First-principles data

[rev-vdW-DF2] PdPtCl6 [R-3, #148]: density of electronic states g(E) within roughly 0.2 eV on either side of the Fermi level = 0.885 states/eV per atom